Task: estimate the DFT-HSE06 result for tetragonal CaTiO3 (I4/mcm, tetragonal) (ε_[110] = +0.75%, uniaxial) (remark: doubtful).
Answer: mh* (harmonic average over directions) 1.743 m₀

Q: What does DFT-r2SCAN give for La2YIn3S6 (C2/m)?
A: The mh* (harmonic average over directions) is 0.363 m₀, the Voigt–Reuss–Hill shear modulus is 20.16 GPa, the aggregate Young's modulus Y (VRH) is 52.31 GPa, the VRH Poisson's ratio is 0.297 and the vL (polycrystal) is 3.948 km s⁻¹.

Task: estimate the DFT-PBEsol result for Cs2Hg2Se3 (C2/m, monoclinic) (remark: doubtful: the gap is so narrow that the bands may be inverted).
Answer: mh* (harmonic average over directions) 0.272 m₀

Task: estimate the DFT (LDA) result for POF (P21, monoclinic) (ε_[001] = +3.6%, uniaxial) (remark: doubtful: the cell may not be fully relaxed).
Answer: mh* (harmonic average over directions) 1.261 m₀

Q: What does DFT-PBEsol give for BaSr2AlO4F (I4/mcm, tetragonal) (ε_biax = -1.6% in the (110) plane)?
A: The mh* (harmonic average over directions) is 1.771 m₀, the strain energy is 4.888 meV per atom and the average of the two in-plane principal stresses (tension taken as positive) is -3.450 GPa.

Task: estimate the DFT-r2SCAN result for Ca2MnS3 (C2/m, monoclinic) (remark: doubtful).
Answer: mh* (harmonic average over directions) 1.032 m₀

Task: estimate the PBEsol+D3(BJ) result for LiCdInSe3 (Cm, monoclinic) (+3% biaxial strain in (010), no Poisson relaxation) (remark: doubtful).
Answer: mh* (harmonic average over directions) 0.423 m₀

Task: estimate the HSE06+D3(BJ) result for C14H20MnN2S10 (P-1, triclinic).
Answer: mh* (harmonic average over directions) 1.547 m₀, Voigt–Reuss–Hill shear modulus 4.79 GPa, aggregate Young's modulus Y (VRH) 12.52 GPa, maximum atom-resolved spin moment 4.567 μB and VRH Poisson's ratio 0.306

Task: estimate the TASK result for KCaClBr2 (Cmcm, orthorhombic).
Answer: mh* (harmonic average over directions) 1.629 m₀

Task: estimate the DFT-r2SCAN result for LaAlF6 (Fm-3m, cubic) (ε_[110] = -2%, uniaxial) (remark: doubtful).
Answer: mh* (harmonic average over directions) 5.783 m₀

Q: What does DFT-PBEsol give for Fr2NiH4 (I4/mmm, tetragonal) (remark: doubtful)?
A: The mh* (harmonic average over directions) is 6.281 m₀.

Task: estimate the DFT (LDA) result for LiLa2CuO2S2 (P-4m2).
Answer: mh* (harmonic average over directions) 0.709 m₀